| Compound | Space group | Case | Method | Remark | Result |
|---|---|---|---|---|---|
| NiSi2 | Fm-3m | interstitial H, another low site, H next to 1 Ni and 2 Si, 1.39 Å from the nearest ideal Si site | r2SCAN | rough, from a coarse k-mesh | relaxation volume 8.1 Å3 |
| diamond-cubic Ge | Fd$\bar{3}$m | substitutional sulfur atom neighboring a substitutional sulfur atom, lowest-energy configuration for each charge state | HSE06 | - | ΔV$_{rel}$ (q = +2, E$_F$ = E$_V$) 4.7 Å3; defect relaxation volume in charge state +2 at E$_F$ = E$_{CBM}$ 20.9 Å3; formation energy shift per percent of tensile biaxial (001) strain, q = +2, at E$_F$ = E$_V$ -28 meV/%; rate of change of the formation energy with uniaxial-stress tensile strain along [110], q = +2, Fermi energy at the valence band edge, lowest value over orientations -75 meV/%; strain coefficient of the formation energy (tension positive) for uniaxial loading along [110] with free lateral relaxation, most positive over orientations, charge +2, Fermi level at E$_V$ 48 meV/% |
| baddeleyite (ZrO$_2$) | - | germanium at the zirconium position neighboring germanium at the zirconium position, lowest-energy configuration for each charge state | r2SCAN | not checked against measurements | defect relaxation volume for q = 0 -3.6 Å3; rate of change of formation energy with (001) in-plane biaxial tensile strain at charge 0 327 meV/%; ∂E$_{form}$/∂ε for [100] uniaxial loading with free lateral relaxation, tensile strain positive, charge 0 41 meV/% |
| HfO2 | Pca21 | La on Hf's site next to Si on Hf's site, in its lowest form at each charge | DD-r2SCAN | not checked against measurements | ΔV$_{rel}$ (q = -1, E$_F$ = E$_V$) 15.8 Å3; defect relaxation volume in charge state -1 at E$_F$ = E$_{CBM}$ 14.0 Å3; formation energy shift per percent of tensile biaxial (001) strain, q = -1, at E$_F$ = E$_V$ -345 meV/%; ∂E$_{form}$/∂ε for [100] uniaxial loading with free lateral relaxation, tensile strain positive, charge -1, Fermi energy at the VBM -122 meV/% |
| c-BAs | - | tin at the boron position, lowest-energy configuration for each charge state | HSE06 | not checked against measurements | defect relaxation volume for q = 0 23.5 Å3; rate of change of formation energy with (001) in-plane biaxial tensile strain at charge 0 -325 meV/%; ∂E$_{form}$/∂ε for [110] uniaxial loading with free lateral relaxation, tensile strain positive, charge 0 -159 meV/% |
| α-Al$_2$O$_3$ | - | hafnium at the aluminum position neighboring zinc at the aluminum position, lowest-energy configuration for each charge state | r2SCAN | not checked against measurements | ΔV$_{rel}$ (q = -1, E$_F$ = E$_V$) 17.2 Å3; defect relaxation volume in charge state -1 at E$_F$ = E$_{CBM}$ 9.2 Å3 |
| 4H-SiC | - | chlorine at the carbon position neighboring phosphorus at the silicon position, lowest-energy configuration for each charge state | DD-r2SCAN | not checked against measurements | ΔV$_{rel}$ (q = +1, E$_F$ = E$_V$) 11.3 Å3; defect relaxation volume in charge state +1 at E$_F$ = E$_{CBM}$ 11.8 Å3; formation energy shift per percent of tensile biaxial (001) strain, q = +1, at E$_F$ = E$_V$ -262 meV/%; rate of change of the formation energy with uniaxial-stress tensile strain along [100], q = +1, Fermi energy at the valence band edge, lowest value over orientations -113 meV/%; strain coefficient of the formation energy (tension positive) for uniaxial loading along [100] with free lateral relaxation, most positive over orientations, charge +1, Fermi level at E$_V$ -88 meV/% |
| wurtzite ZnO | P63mc | Cu on Zn's site next to Si on Zn's site, in its lowest form at each charge | r2SCAN | not checked against measurements | ΔV$_{rel}$ (q = +2, E$_F$ = E$_V$) 2.1 Å3; defect relaxation volume in charge state +2 at E$_F$ = E$_{CBM}$ 5.4 Å3; formation energy shift per percent of tensile biaxial (001) strain, q = +2, at E$_F$ = E$_V$ -87 meV/%; rate of change of the formation energy with uniaxial-stress tensile strain along [100], q = +2, Fermi energy at the valence band edge, lowest value over orientations -29 meV/%; strain coefficient of the formation energy (tension positive) for uniaxial loading along [100] with free lateral relaxation, most positive over orientations, charge +2, Fermi level at E$_V$ -10 meV/% |